cubic Laves phase TaBe2
functional: DFT (r2SCAN)
density of states within about 0.2 eV of the Fermi level: 0.522 states/eV per atom
Drude plasma energy (mean over directions): 3.472 eV
resistivity times mean free path, ρλ (mean over directions): 16.52 10⁻¹⁶ Ω m²

hcp Lu
functional: LDA (VWN)
density of states within about 0.2 eV of the Fermi level: 1.636 states/eV per atom
mean Fermi velocity: 3.115 10⁵ m/s